crystal, symmetry, method, "absorption cross section per particle volume (C_abs/V) for a small sphere immersed in water, 400 to 700 nm [μm²/μm³]", "absorption cross section per particle volume (C_abs/V) for a small sphere immersed in water, 700 to 1350 nm [μm²/μm³]"
cubic AgCuMgSc, F-43m, r2SCAN meta-GGA, 31, 4.8
LiTlTeSe3, Cmcm, r2SCAN+rVV10, 15, 2.8
monoclinic RhRu5, Cm, r2SCAN meta-GGA, 5.4, 2.6
BaLa3Ru, C2/m, r2SCAN meta-GGA, 20, 6.5
SrCaZn10, Pmmm, r2SCAN meta-GGA, 12, 5.7
tetragonal AlCa2LaO, P4/mmm, r2SCAN meta-GGA, 21, 5.9
hexagonal AuBNi3Y, P6/mmm, r2SCAN meta-GGA, 19, 5.2
Ta3Nb3Sn2, Pmm2, r2SCAN meta-GGA, 11, 4.5
La2CuAu, Amm2, r2SCAN meta-GGA, 28, 5.3
cubic MoPdTi2, Fm-3m, r2SCAN meta-GGA, 8.8, 3.4
monoclinic As2SbY, Pm, r2SCAN+rVV10, 11, 2.3
La4PdGa, C2/c, r2SCAN meta-GGA, 19, 4.1
monoclinic MoNi2Pt2, C2/m, r2SCAN meta-GGA, 7.3, 2.3
orthorhombic CaIrPt, Imma, r2SCAN meta-GGA, 15, 3.3
rhombohedral BP4Rh10, R-3m, r2SCAN meta-GGA, 21, 5.5
orthorhombic InMg2, Immm, r2SCAN meta-GGA, 5.1, 2.2
orthorhombic GaPtV, Cmmm, r2SCAN meta-GGA, 12, 5.4
trigonal Ni12Sc2Si7, P-3, r2SCAN meta-GGA, 17, 5.9
Ca2Zn3InGa4, P-4m2, r2SCAN meta-GGA, 11, 5.3
monoclinic C3Mn2Y2, C2/m, r2SCAN meta-GGA, 15, 6.0
orthorhombic Mg8Pd2Pt, Immm, r2SCAN meta-GGA, 25, 2.4
cubic Ca3Ga2Pd6, Im-3m, r2SCAN meta-GGA, 24, 7.2
rhombohedral Al7Au2Mg3, R-3m, r2SCAN meta-GGA, 7.1, 2.1
La7Co2Zn2, Cmmm, r2SCAN meta-GGA, 17, 5.5
tetragonal Mg2RuY2, I4/mmm, r2SCAN meta-GGA, 19, 4.9
Mo2Ga5, P4/mbm, r2SCAN meta-GGA, 12, 4.4
rhombohedral Ir3La2Si, R-3m, r2SCAN meta-GGA, 13, 4.5
monoclinic NP2Ru2Sr2, C2/m, r2SCAN meta-GGA, 17, 6.5
tetragonal GeTi2, I4/mcm, r2SCAN meta-GGA, 15, 5.1
monoclinic C2F3La6N, C2/m, r2SCAN meta-GGA, 19, 21
hexagonal GaPt2Sb, P-6m2, r2SCAN meta-GGA, 17, 7.5
rhombohedral Mo6Te8Y, R-3, r2SCAN+rVV10, 6.9, 2.3